{"compound": "HfZrTiNi3PdAs4", "space_group": "#6", "method": "r2SCAN meta-GGA", "electrons per atom (filled shells, Hf 5d)": 3.1, "band centre from the Fermi level (filled shells, Hf 5d) [eV]": -3.23, "electrons per atom (filled shells, Zr 4d)": 3.2, "band centre from the Fermi level (filled shells, Zr 4d) [eV]": -3.07, "electrons per atom (filled shells, Ti 3d)": 3.0, "band centre from the Fermi level (filled shells, Ti 3d) [eV]": -2.37}
{"compound": "Gd(OH)2Cl", "space_group": "#11", "method": "r2SCAN meta-GGA", "log moment slope with log volume": 0.00, "hydrostatic bulk modulus [GPa]": 46.9}
{"compound": "In2TeO6", "space_group": "#150", "method": "r2SCAN meta-GGA", "distance to the next valence band [eV]": 0.00}
{"compound": "SrNiIn4", "space_group": "Cmcm", "method": "r2SCAN meta-GGA", "mean Bader charge (Sr) [e]": 1.32, "mean Bader charge (Ni) [e]": -0.65, "mean Bader charge (In) [e]": -0.17}
{"compound": "VFeBeGa", "space_group": "#216", "method": "r2SCAN meta-GGA", "states at the Fermi level per eV per atom of its element (V 3d)": 0.18, "states at the Fermi level per eV per atom of its element (Fe 3d)": 0.14, "states at the Fermi level per eV per atom of its element (Ga 4s)": 0.00, "states at the Fermi level per eV per atom of its element (Ga 4p)": 0.020}
{"compound": "VWIr6", "space_group": "#187", "method": "r2SCAN meta-GGA", "interband ε2 (3 eV)": 37, "interband ε2 (5 eV)": 13}
{"compound": "Sc2PdZn3", "space_group": "#69", "method": "r2SCAN meta-GGA", "unscreened plasma energy of free electrons [eV]": 4.26, "least unscreened plasma energy over polarisations [eV]": 3.50, "lowest plasmon [eV]": 7.18, "plasmonic quality −ε1/ε2 at 633 nm": 0.77, "sunlight absorbed by an opaque piece [%]": 36, "daylight through a 10 nm film [%]": 37}
{"compound": "Y3Cu2Zn", "space_group": "#164", "method": "r2SCAN meta-GGA", "electrons per atom (filled shells, Y 4d)": 2.3, "band centre from the Fermi level (filled shells, Y 4d) [eV]": -1.93, "electrons per atom (filled shells, Cu 3d)": 9.7, "band centre from the Fermi level (filled shells, Cu 3d) [eV]": -3.14, "electrons per atom (filled shells, Zn 3d)": 9.9, "band centre from the Fermi level (filled shells, Zn 3d) [eV]": -7.30}
{"compound": "BaMgPt2Ga2", "space_group": "#164", "method": "r2SCAN meta-GGA", "interband ε2 (0.5 eV)": 42, "interband ε2 (0.75 eV)": 20, "interband ε2 (1 eV)": 20, "interband ε2 (1.25 eV)": 15, "interband ε2 (1.5 eV)": 15, "interband ε2 (2 eV)": 11}
{"compound": "Cr3RhIr2", "space_group": "#74", "method": "r2SCAN meta-GGA", "mean Bader basin volume (Cr) [Å³]": 9.8, "mean Bader basin volume (Rh) [Å³]": 16.3, "mean Bader basin volume (Ir) [Å³]": 18.0}
{"compound": "Cr2GeTe6", "space_group": "P-31m", "method": "r²SCAN+rVV10", "elastic constant (C11) [GPa]": 84.7, "elastic constant (C12) [GPa]": 35.8, "elastic constant (C13) [GPa]": 35.4, "elastic constant (C33) [GPa]": 62.6, "elastic constant (C44) [GPa]": 18.1, "elastic constant (C15) [GPa]": 8.1}
{"compound": "ScHf2Fe", "space_group": "Cmcm", "method": "r²SCAN with spin–orbit coupling", "magnetic anisotropy constant [MJ/m³]": 2.46, "magnetic anisotropy energy [meV per magnetic atom]": 1.2}
{"compound": "Rb2CaCoCl6", "space_group": "R-3m", "method": "r²SCAN+U+rVV10", "formation energy [eV per atom]": -2.06}
{"compound": "C14H30CoN2O16", "space_group": "#2", "method": "r²SCAN+U+rVV10", "distance to the next valence band of its spin [eV]": 0.08, "distance to the valence top of the other spin [eV]": 0.08}
{"compound": "RuIr2Te6", "space_group": "C2/m", "method": "r2SCAN meta-GGA", "permittivity at 633 nm (ε1)": 19, "permittivity at 633 nm (ε2)": 19}
{"compound": "TlHg2InBr8", "space_group": "P-1", "method": "r²SCAN+rVV10", "mean Bader basin volume (Tl) [Å³]": 33.6, "mean Bader basin volume (Hg) [Å³]": 23.8, "mean Bader basin volume (In) [Å³]": 15.1, "mean Bader basin volume (Br) [Å³]": 36.0}
{"compound": "BaCo3(P2O7)2", "space_group": "#14", "method": "r²SCAN+U", "field gradient Vzz (Ba) [×10²¹ V/m²]": 6.98, "field gradient's asymmetry (Ba)": 0.62, "quadrupole coupling size (Ba) [MHz]": 39.8, "highest NQR line (Ba) [MHz]": 21.2}
{"compound": "Mg6ScS8", "space_group": "#225", "method": "r2SCAN meta-GGA", "mean Bader basin volume (Mg) [Å³]": 5.6, "mean Bader basin volume (Sc) [Å³]": 9.7, "mean Bader basin volume (S) [Å³]": 29.6}
{"compound": "PdHg4", "space_group": "Im-3m", "method": "r2SCAN meta-GGA", "colour CIELAB (L*)": 83, "colour CIELAB (a*)": 3, "colour CIELAB (b*)": 12, "colour CIELAB (C*)": 12}
{"compound": "KNa2BiCl6", "space_group": "#146", "method": "r²SCAN+rVV10", "calculated least direct gap with spin-orbit coupling [eV]": 3.44}
{"compound": "Cs2SnAs2S6", "space_group": "P-3m1", "method": "r²SCAN+rVV10", "energy above hull [meV/atom]": 0.0, "cohesive energy [eV/atom]": 3.46, "density [g/cm³]": 3.89, "formation energy with spin-orbit coupling [eV/atom]": -0.771}
{"compound": "PuPd2Si2", "space_group": "#139", "method": "r2SCAN meta-GGA", "net magnetic moment [μB per atom]": 0.00}
{"compound": "EuSnTeO6", "space_group": "P312", "method": "r2SCAN meta-GGA", "field gradient Vzz (Eu) [×10²¹ V/m²]": -5.58, "field gradient's asymmetry (Eu)": 0.08, "quadrupole coupling size (Eu) [MHz]": 122, "highest NQR line (Eu) [MHz]": 36.5, "field gradient Vzz (Sn) [×10²¹ V/m²]": 5.89, "field gradient's asymmetry (Sn)": 0.00}
{"compound": "CaMgPuO6", "space_group": "#163", "method": "r²SCAN shifted to the HSE06 gap with spin–orbit coupling", "refractive index at long wavelengths": 2.22, "electronic permittivity": 4.95, "refractive index at 589 nm": 2.89, "birefringence at long wavelengths": 0.116, "birefringence at 589 nm": 0.200, "onset of direct absorption at 1 per μm [eV]": 1.99}
{"compound": "RbKMoS4", "space_group": "#11", "method": "r²SCAN+rVV10 shifted to the HSE06 gap", "refractive index at 589 nm (at 37° from c)": 2.55, "refractive index at 589 nm (at 16° from a)": 2.68, "refractive index at 589 nm (along b)": 2.73}
{"compound": "Rb5Au2I", "space_group": "#140", "method": "r2SCAN meta-GGA", "states at the Fermi level [per eV per atom]": 0.62}
{"compound": "Y3IrAl3SnGe", "space_group": "P-6", "method": "r2SCAN meta-GGA", "remark": "metallic, and in good metals electrons carry most of the heat", "bulk over shear modulus": 1.41, "longitudinal sound speed [km/s]": 5.33, "transverse sound speed [km/s]": 3.22, "mean sound speed [km/s]": 3.56, "Debye temperature [K]": 385, "minimum lattice thermal conductivity [W/(m K)]": 0.87}
{"compound": "MgRuTeO6", "space_group": "P42nm", "method": "r2SCAN meta-GGA", "electron density of states mass [m_e]": 14, "effective density of conduction states at 300 K [per cm³]": 1.3e+21, "distance to the next conduction band of its spin [eV]": 0.00, "hole mass [m_e]": 3.9, "hole density of states mass [m_e]": 9.3, "effective density of valence states at 300 K [per cm³]": 7.1e+20}
{"compound": "Ta4C2AsP", "space_group": "#187", "method": "r2SCAN meta-GGA", "remark": "metallic, and in good metals electrons carry most of the heat", "bulk over shear modulus": 1.66, "longitudinal sound speed [km/s]": 5.84, "transverse sound speed [km/s]": 3.37, "mean sound speed [km/s]": 3.74, "Debye temperature [K]": 464, "minimum lattice thermal conductivity [W/(m K)]": 1.2}
{"compound": "BaSn2F11", "space_group": "#65", "method": "r2SCAN meta-GGA", "gap slope with pressure [meV/GPa]": 28.7, "calculated gap slope with log volume [eV]": -1.18, "calculated least direct gap slope with log volume [eV]": -1.18, "log moment slope with log volume": -0.01, "hydrostatic bulk modulus [GPa]": 41.0}
{"compound": "CuAsO4", "space_group": "#12", "method": "r²SCAN+rVV10", "bulk modulus [GPa]": 52}
{"compound": "Ti3CS3", "space_group": "#11", "method": "r2SCAN meta-GGA", "interband ε2 (3 eV)": 7.6, "interband ε2 (5 eV)": 11}